Computed values

| Crystal | System | Functional | Remark | Modification-induced shift of the top electron barrier height relative to the unmodified interface [eV] |
|---|---|---|---|---|
| polar Pca2_1 Hf0.5Zr0.5O2(001) slab between the Ti faces of two TiN(111) electrodes shorted together | 8 cation planes thick, ordered alloy, rock-salt TiN strained to the film, abrupt single-domain model, polarization relative to cubic fluorite, Ru in place of the metal of the electrode's first plane at the top interface, polarized toward the top interface | RPBE on r2SCAN+rVV10 geometries | not checked against measurements; the reference film became distorted at an interface | 2.14 |
| short-circuited W(110)/Hf0.5Zr0.5O2(001)/W(110) capacitor with a polar Pca2_1 film | 8-cation-plane ordered-alloy film, bcc W electrodes strained to the film's in-plane lattice, abrupt monodomain model, P referenced to cubic fluorite, top electrode's interfacial plane replaced by Ti, polarization directed toward the top interface | LDA on r2SCAN+rVV10 geometries | not checked against measurements; a band edge is near the Fermi level in r2SCAN+rVV10, so carriers may spill into the film; electrons in the film probably pin an interface's barrier | -1.45 |
| wurtzite Al0.67Sc0.33N(0001) capacitor with short-circuited Mo(110) electrodes | 8 cation planes thick, ordered alloy with zigzag chains of the rarer cation, bcc Mo strained to fit the film, abrupt single-domain model, with Nb in place of the metal of the electrode's first plane at its top interface, polarized away from the top interface | PBEsol on r2SCAN+rVV10 geometries | not checked against measurements | -0.32 |
| short-circuited TiN(111)/Al0.67Sc0.33N(0001)/TiN(111) capacitor with a wurtzite film and Ti-terminated electrodes | 8 cation planes, ordered alloy, zigzag minority-cation chains, rock-salt TiN matched to film, abrupt, single domain, Ru-for-metal swap in the first electrode plane at the top interface, polarized away from the top interface | TASK on r2SCAN+rVV10 geometries | not checked against measurements; the electrode is strained by up to 5.6%; an electrode reconstructed | 1.12 |